## rhombohedral O6SnTiZn2 (space group R3, no. 146)
PBE results
theoretical minimum direct band gap: 2.762 eV

## trigonal Al3As2In3Sb4 (space group P3m1, no. 156)
PET-MAD-S 1.6 (machine-learned potential) results
bulk modulus: 50 GPa

## trigonal ordered Cd0.5Zn0.5Se0.5Te0.5 (space group P3m1, no. 156), uniaxial strain ε = -1.5% along [1-100]
PBE results
mean ε_trans: 0.456 %

## CsSnF3 (space group Pm-3m)
PBE results
mass density: 4.615 g cm⁻³
mean nearest-neighbour distance: 2.602 angstrom
lattice parameter along the a axis: 4.807 angstrom
⟨d⟩ from the Sn site to its 6 NNs: 2.403 angstrom

## trigonal Ge2Te5V2 (space group P-3m1, no. 164), P-3m1-type order, 29% pairs of dissimilar atoms
r2SCAN+rVV10 results
remark: doubtful
density of states N(E) averaged over approximately EF ± 0.4 eV: 0.595 states/eV per atom
spin polarization ratio near the Fermi energy: 87.18 %

## wurtzite BeO (space group P63mc), +1% biaxial strain in the (0001) plane, other dimensions held
PBEsol results
lowest zone-centre optic mode frequency (negative when imaginary): 325.0 cm⁻¹
ε∞ (isotropic average): 3.129
experiment: unstrained BeO (wurtzite, P63mc): electronic permittivity = 2.95

## orthorhombic Ag2AuPd (space group Pmm2, no. 25), -1% equibiaxial strain in (001)
PET-MAD-S 1.6 (machine-learned potential) results
average volume per atom: 17 Å3/atom

## cubic Br6Cs3Ho (space group Fm-3m, no. 225)
PBEsol results
average volume per atom: 45 Å3/atom